Computed values

According to HISS, the (010) surface of Ag2Cu7Al3 [Imm2] (5.5 Å film) has a density of states within about 0.2 eV of the Fermi level of 0.302 states/eV per atom. At the DFT (PBEsol) level, a neutral V_Hf center in BiCuHfS₄ [Imma, #74] (periodic cell with 28 atoms) (remark: doubtful: the moment doesn't fit the electron count, so bands are partly filled on this k-mesh) shows a net spin moment of the cell of 0.834 μB and a largest spin moment on one atom of 0.070 μB. According to hybrid DFT (HSE06), the (100) surface of HfNbN2 [Pbcm] (12.2 Å film) (remark: doubtful: it includes the strain energy of another functional's geometry) has a surface energy of 2.55 J/m². According to hybrid DFT (HSE06), BaTiO3 [Amm2] has a calculated widest gap near the Fermi level of 3.878 eV and a calculated gap between filled and empty levels of 3.878 eV. When BaTiO3 (tetragonal, P4mm) is measured, the band gap is 3.3 eV. According to SCAN+rVV10, a two-dimensional crystal of CaPS₃ [R-3, #148] (4L) has an electron affinity of 3.91 eV. According to DFT (PBEsol), the (100) face of CrS₃Th [Pnma, #62] (thickness t = 10.6 Å) (remark: not the ground state) has a work function of 4.43 eV. According to DFT (PBEsol), a Sb_Rh center in F₆MgRh [R-3, #148] (1 out of 4) has a density of states within about 0.4 eV of the Fermi level of 0.510 states/eV per atom, a spin polarisation near the Fermi level of -41.25 %, a net spin moment of the cell of 2 μB and a largest spin moment on one atom of 0.399 μB. According to DFT (r2SCAN), a Hf_Nb center in niobium(II) sulfide [P3m1, #156] (1 out of 18) has a substitution energy of -1.08 eV. According to hybrid DFT (HSE06), a Pb_Ag center in AgIrMo₅Ti [Pmm2, #25] (1 out of 4) has a substitution energy of -0.12 eV. According to DFT (PBEsol), the (10-10) face of Cu₂V [P6/mmm, #191] (thickness t = 14.3 Å) has a calculated band gap of 0.00 eV. According to hybrid DFT (HSE06), MgPdPtZr [F-43m, #216] has a calculated band gap of 0.00 eV. According to PET-OMAD-S (machine-learned potential), P₂ScZr [P4/mmm, #123] (remark: without LO-TO splitting) has a highest zone-center phonon of 346 cm⁻¹. According to r2SCAN+D4, the (11-20) surface of Hg3S2Se [P3m1] (8.4 Å film) (remark: doubtful: the cells may differ in a second way, such as a distortion that only some of them made, so their differences needn't come from the stated change) has an electron affinity of 4.73 eV. According to rev-vdW-DF2, a (110) film of TiV2Mo (about 9 Å thick) has a density of states within about 0.2 eV of the Fermi level of 1.607 states/eV per atom. At the EV93 level, the (11-20) face of MgPb₂S₂Se [P3m1, #156] (thickness t = 6.1 Å) shows an electron affinity of 3.20 eV. At the MACE-MPA-0 (machine-learned potential) level, Fe₅Sc [P6/mmm, #191] shows a volume of 13.6 Å³ per atom. At the vdW-DF3-opt2 level, a neutral V_Ba center (4-fold site) in As₂Ba₅ [P-1, #2] (periodic cell with 28 atoms) shows a density of states within about 0.4 eV of the Fermi level of 0.956 states/eV per atom. At the DFT (PBEsol) level, the (0001) surface of CrIr3 [P63/mmc] (8.5 Å film) shows a calculated band gap of 0.00 eV. According to hybrid DFT (HSE06), a neutral Cᵢ center in Co₃CuNi₄ [P2/m, #10] (relative to the pure elements, supercell of 32 atoms) (remark: doubtful: it includes the strain energy of another functional's geometry) has a formation energy of 1.23 eV. According to r2SCAN+D3(BJ)+SOC, the (100) face of Bi₂SSe₂ [Pnma, #62] (thickness t = 11.5 Å) has an ionization energy of 5.55 eV. According to r2SCAN+SOC, AcBr₂I [Cmcm, #63] (remark: doubtful: it includes the strain energy of another functional's geometry) has a formation energy of -2.34 eV per atom. According to PBEsol+D3(BJ), GeAs2 [C2/m] has a density of states within about 0.4 eV of the Fermi level of 0.424 states/eV per atom. According to hybrid DFT (HSE06), the (11-20) face of Ir₃Sc₂Zn [P-3m1, #164] (thickness t = 13.3 Å) has a density of states within about 0.2 eV of the Fermi level of 0.404 states/eV per atom. At the SG4 level, a La_Sc center (site 1 of 5) in Al₃Sc₁₂Ti [P4/mmm, #123] (1 out of 24) shows a density of states within about 0.4 eV of the Fermi level of 1.288 states/eV per atom. According to hybrid DFT (HSE06), a neutral Cᵢ center in C₆CrMo₃Ta₂ [P3m1, #156] (relative to the pure elements, supercell of 48 atoms) (remark: doubtful: it includes the strain energy of another functional's geometry) has a formation energy of -0.42 eV. According to N12, the (110) face of Al₄Ni₃Ru [P4/mmm, #123] (thickness t = 6.2 Å) has a density of states within about 0.2 eV of the Fermi level of 0.481 states/eV per atom. At the r2SCAN+rVV10 level, a Zr_Ta center in Al₄Co₂TaTi [P4mm, #99] (1 out of 4) shows a substitution energy of -0.32 eV. At the DFT (r2SCAN) level, the (100) face of Nb₇Ru [I4/mmm, #139] (thickness t = 6.9 Å) shows a mean distance to the nearest neighbour of 2.758 Å, a distance between the film's outermost nuclei of 4.588 Å and a shortest distance between two atoms of 2.637 Å. According to sX-LDA, Pt₂SSe₅Ta [P3m1, #156] has a density of states within about 0.4 eV of the Fermi level of 0.227 states/eV per atom. At the DFT (LDA) level, Ni substituting for Si in CaRhSi [P4/nmm] (1 in 8) (remark: doubtful: it includes the strain energy of another functional's geometry) shows a substitution energy of 2.33 eV. At the DFT (r2SCAN) level, Al₂C₃MgNb₆ [Cm, #8] shows a transverse speed of sound in a polycrystal of 4.183 km/s and an elastic Debye temperature of 560.2 K. At the r2SCAN+D3(BJ)-ATM level, the (100) face of Cu₂O₂S₂Sr₂Zn [I4/mmm, #139] (thickness t = 4.0 Å) shows an electron affinity of 1.58 eV.